Task: estimate the r2SCAN meta-GGA result for hafnium at the Σ13 (431)[-111] symmetric tilt boundary of body-centered cubic Mo (most favorable segregation site, 1 solute per 1.01 nm²).
Answer: shortest Hf–Mo interatomic distance involving the solute 2.78 angstrom, Hf solute charge from Bader analysis 1.31 e and hafnium solute atomic volume from Voronoi analysis 18.8 Å^3